First-principles data

Q: What does RPA@r2SCAN give for ordered SnS0.25Se0.5Te0.25 (#160)?
A: The formation energy from the elements is -0.39 eV/atom.